Compound	Case	Method	Remark	Result
pair of neutral Cd and Sn atoms in vacuum	lowest electronic state found, spin-unrestricted	scalar-relativistic Hartree-Fock	unlike r2SCAN's	net number of unpaired spins at a separation of 0.5 Å 2; net number of unpaired spins at a separation of 1.1 Å 2
an isolated pair of neutral Cs and La atoms	lowest electronic state found, spin-unrestricted	scalar-relativistic r2SCAN	spin-contaminated, so the true ground state's may differ	net number of unpaired spins at a separation of 0.35 Å 0.00; net number of unpaired spins at a separation of 0.4 Å 0.00; net number of unpaired spins at a separation of 0.7 Å 0.00; net number of unpaired spins at a separation of 1.6 Å 0.00; net number of unpaired spins at a separation of 1.8 Å 0.00; net number of unpaired spins at a separation of 2 Å 2
pair of neutral Zn and Kr atoms in vacuum	lowest electronic state found, spin-unrestricted	scalar-relativistic r2SCAN	-	net number of unpaired spins at a separation of 3.25 Å 0.00; net number of unpaired spins at a separation of 3.5 Å 0.00
pair of neutral Li and I atoms in vacuum	lowest electronic state found, spin-unrestricted	scalar-relativistic MP2	unlike r2SCAN's	net number of unpaired spins at a separation of 0.15 Å 2
pair of neutral Cu and Zr atoms in vacuum	lowest electronic state found, spin-unrestricted	scalar-relativistic MP2	unlike r2SCAN's	net number of unpaired spins at a separation of 0.6 Å 3
pair of neutral Be and Ta atoms in vacuum	lowest electronic state found, spin-unrestricted	scalar-relativistic LDA	unlike r2SCAN's	net number of unpaired spins at a separation of 1.8 Å 1
an isolated pair of neutral Mg and Ru atoms	lowest electronic state found, spin-unrestricted	scalar-relativistic MP2	less sure, as one determinant describes the pair poorly; unlike r2SCAN's	net number of unpaired spins at a separation of 0.6 Å 2
pair of neutral Cr and La atoms in vacuum	lowest electronic state found, spin-unrestricted	scalar-relativistic r2SCAN	-	net number of unpaired spins at a separation of 1.4 Å 1; net number of unpaired spins at a separation of 1.5 Å 1; net number of unpaired spins at a separation of 1.6 Å 1; net number of unpaired spins at a separation of 1.8 Å 3
pair of neutral Te and Ir atoms in vacuum	lowest electronic state found, spin-unrestricted	scalar-relativistic r2SCAN	-	net number of unpaired spins at a separation of 0.4 Å 1; net number of unpaired spins at a separation of 0.45 Å 1; net number of unpaired spins at a separation of 0.5 Å 1; net number of unpaired spins at a separation of 0.7 Å 1; net number of unpaired spins at a separation of 0.8 Å 1; net number of unpaired spins at a separation of 0.9 Å 1
pair of neutral La and Hg atoms in vacuum	lowest electronic state found, spin-unrestricted	scalar-relativistic CCSD(T)	unlike r2SCAN's	net number of unpaired spins at a separation of 0.7 Å 5; net number of unpaired spins at a separation of 0.8 Å 5; net number of unpaired spins at a separation of 1 Å 3
pair of neutral Ne and Pt atoms in vacuum	lowest electronic state found, spin-unrestricted	scalar-relativistic MP2	unlike r2SCAN's	net number of unpaired spins at a separation of 2 Å 0.00
pair of neutral H and Y atoms in vacuum	lowest electronic state found, spin-unrestricted	scalar-relativistic r2SCAN	-	net number of unpaired spins at a separation of 0.25 Å 4; net number of unpaired spins at a separation of 0.3 Å 4; net number of unpaired spins at a separation of 0.45 Å 2; net number of unpaired spins at a separation of 0.5 Å 2; net number of unpaired spins at a separation of 0.6 Å 0.00; net number of unpaired spins at a separation of 0.7 Å 0.00
an isolated pair of neutral Zn and In atoms	lowest electronic state found, spin-unrestricted	scalar-relativistic LDA	unlike r2SCAN's	net number of unpaired spins at a separation of 1.4 Å 1; net number of unpaired spins at a separation of 1.5 Å 1
pair of neutral C and Sr atoms in vacuum	lowest electronic state found, spin-unrestricted	scalar-relativistic Hartree-Fock	unlike r2SCAN's	net number of unpaired spins at a separation of 0.4 Å 2; net number of unpaired spins at a separation of 0.45 Å 2; net number of unpaired spins at a separation of 1.8 Å 4
pair of neutral K and As atoms in vacuum	lowest electronic state found, spin-unrestricted	scalar-relativistic CCSD(T)	unlike r2SCAN's	net number of unpaired spins at a separation of 0.8 Å 0.00
pair of neutral Mn and Hf atoms in vacuum	lowest electronic state found, spin-unrestricted	scalar-relativistic CCSD(T)	unlike r2SCAN's	net number of unpaired spins at a separation of 0.4 Å 1